DFT results

crystal, space group, case, theory, remark, result
ordered Mg₀.₂₅Zn₀.₇₅Se, P4̄3m, "Sb-for-Se substitution, an ordered alloy, with the pure elements as reservoirs", HSE06, not checked against measurements, defect formation energy at mid-gap 3.06 eV; thermodynamically stable charge state at E_F = E_VBM + E_g/2 -1 e; E_form at the VBM (q = +4) 1.65 eV; E_form at the VBM (q = +3) 1.73 eV; E_form at the VBM (q = +1) 2.48 eV; E_form at the VBM (q = 0) 3.07 eV
bare anatase TiO2(101), -, "surface Ti atom (bonded to 5 O, and to O of the adsorbate; 0.7 Å below the adsorbate-free surface's top heavy atom) beside intact adsorbed acetone, coverage 0.86 per nm²", PBEsol ΔSCF on r2SCAN+rVV10 geometries, less sure for a transition metal in a compound, Ti 2p3/2 chemical shift referenced to the substrate's own Ti 2p3/2 line 0.06 eV
3C-carborundum, -, "C-on-Si antisite defect next to an O-for-C substitution, 3C polytype, charge +1, spin 1/2, about C3v symmetry, nucleus: C with 4 Si at 1.87 to 1.89 Å, 3.55 Å from the atom with the most spin, mean of 3 alike", HSE06, -, A_iso(¹³C) 7.19 MHz; axial component b of the carbon-13 hyperfine tensor (A∥ = a + 2b) 0.22 MHz; Voronoi spin population of the atom 0.001 electrons; l = 0 projected spin population in the atom's PAW sphere 0.001 electrons
a-Ga-Zn-O (cation ratio Ga:Zn = 1:1), -, "O atom (bonded to 2 Ga and 1 Zn; 2.91 Å from the defect) at an O vacancy holding two H (charge 0; as two H on metals; the missing O was bonded to 1 Ga and 2 Zn; nearest metals Ga at 1.8 Å, Zn at 2.0 Å, Zn at 2.1 Å, Zn at 2.8 Å and Zn at 3.7 Å)", r2SCAN, not checked against measurements; a learned potential made the glass; with the core hole its sign may differ, O 1s XPS binding energy shift (initial-state approximation) referenced to the mean of all O sites in the defect-free film -0.34 eV; defect-induced initial-state shift in the O 1s binding energy of the same atom 0.23 eV
the reaction SiH3Cl* → SiH3* + Cl* on Ni/Si-terminated NiSi(111) precovered with 1.3 iPr-amd per nm², -, "1.54 nm² cell, iPr-amd: N,N'-diisopropylacetamidinate", rev-vdW-DF2, "this method missed its lab check on clean surfaces' barriers; only an estimate, as no saddle converged", "reverse activation barrier from the separately adsorbed products 1.30 eV; apparent activation barrier, referenced to the gas-phase reactant -0.28 eV"
TaC (tantalum(IV) carbide), Fm3̄m, "helium trapped by the tantalum vacancy, He next to 6 C", PBEsol on rescaled r2SCAN geometries, not checked against measurements, "interstitial He–vacancy binding energy without zero-point correction (positive = attractive) 5.02 eV; vacancy trap binding energy for the helium interstitial (attraction positive, r2SCAN ZPVE included) 5.05 eV"
a-InGaZnO (In:Ga:Zn = 3:1:1), -, "O atom (neighbours In at 2.07 Å (which has 5 O), In at 2.10 Å (6 O), In at 2.10 Å (5 O)), defect-free, quenched sample 5, 1 eV broadening, energy scale calibrated to ZnO's measured peak", LAK with a full core hole on r2SCAN geometries, such values missed their lab check; a learned potential made the glass, onset energy of the oxygen K-edge NEXAFS spectrum at the 0.25 Mb level 531.11 eV; O K-edge XAS centroid (528–548 eV) 538.39 eV; position of the 1st of 5 absorption peaks at the O K edge 534.3 eV; O K-edge absorption peak energy (2nd of 5 peaks) 536.9 eV; photon energy at the 3rd of 5 O K-edge absorption maxima 539.2 eV; O K-edge XANES peak energy (peak 4 of 5) 543.0 eV
beta-trisilicon tetranitride, P6₃/m, "B-for-Si substitution next to a Mg-for-Si substitution, in its lowest form at each charge", HSE06, its two charges lie on unlike sites or axes; not checked against measurements, "charge-state transition level (0/-2) referenced to the VBM 1.07 eV; pressure coefficient of the (0/-2) transition level relative to the valence band maximum -5 meV/GPa; shift per unit pressure of the (0/-2) trap depth measured from the conduction band edge, E_C − E_T 19 meV/GPa"
β-ZrF₄(100) plus one ZrF₄ formula unit, -, "reaction Zr(NH2)3* + F* → ZrF(NH2)3(g) at the added Zr atom (originally bonded to 6 F), 1.54 nm² cell", RPBE//r2SCAN+rVV10, not checked against measurements; a state may be metastable, E_des of the etch product 0.96 eV
Si (elemental silicon), -, "Ag substitutional, charge +1", PBEsol (partly with r2SCAN force constants) + T-matrix, "not checked against measurements; rough, as its electronic state depends on the k-points; the force constants are rough; sensitive to a small gap between the defect's levels", "lowest-lying phonon scattering resonance frequency, phase-shift derived, sharp or broad 1.4 THz"
NbN, P-6m2, "Au migration by the vacancy mechanism, on N's site, paired with a vacancy of N", r2SCAN, not checked against measurements; activation energies built on it missed their lab check, "migration energy in the (001) plane 3.60 eV; upper-bound activation energy for migration in three dimensions 4.29 eV; highest transition-state energy among the impurity hops, referenced to the ground-state impurity–vacancy complex 1.34 eV"
NH-terminated TiN(111) (1 ML of NH on the sites of the next N layer), -, "Hf atom (bonded to 4 O, and to 3 N of the surface) of intact adsorbed Hf(OMe)4, coverage 1.08 per nm²", r2SCAN+rVV10, an idealized termination, length of the shortest hafnium–oxygen bond 2.01 angstrom; max. Hf-O bond distance 2.07 angstrom; d_min(Hf_ads–N_surf) 2.38 angstrom; longest adsorbate–surface Hf–N bond 2.53 angstrom; z − z(top heavy atom of the adsorbate-free surface) 1.8 angstrom
PtF₆ + Si → PtF₅ + SiF reaction with all species adsorbed on Pt(111), -, -, r2SCAN+rVV10//rev-vdW-DF2, "the same calculation in rev-vdW-DF2 missed its lab check; the saddle is only one stage's, and another may be higher; a lower minimum lies just before the saddle; DFT didn't follow the whole path", E_act vs. separately adsorbed reactants 0.02 eV
BaF₂(111), -, "reaction Ba* + 2 F* + CO(g) → Ba vacancy + BaF2(CO)(g) at a top Ba atom (originally bonded to 7 F), 1.48 nm² cell", ωB97M-V//r2SCAN+rVV10, not checked against measurements, overall ΔE per removed atom 5.97 eV
amorphous In-Zn oxide (In:Zn = 2:1), -, "In atom (bonded to 5 O; to 6 O without the defect; 3.92 Å from the defect) at an O vacancy holding one H (charge +1; as H on metal; the missing O was bonded to 3 In and 1 Zn; nearest metals In at 1.9 Å, In at 2.3 Å, In at 2.3 Å, Zn at 2.7 Å and In at 3.3 Å)", LAK on r2SCAN geometries, "such values missed their lab check, which had only other elements; a learned potential made the glass", ¹¹⁵In quadrupole coupling C_Q (eQV_zz/h) -280 MHz
clean AlN(101̄0) surface, -, "ordered monolayer of the phosphonic acid C11H23O3P (R-PO(OH)2 → RPO3H* + H*, R = undec-10-enyl, H* on a surface anion)", optB88-vdW on rev-vdW-DF2 geometries, "this kind of calculation missed its lab check; at one density or more, protons moved, so the layer isn't quite the equation's product; at one density or more, the molecules pull a cation off the surface, and may etch it", "surface coverage that minimizes the energy per molecule (out of 2.59, 3.24 and 4.32) 3.24 molecules/nm²"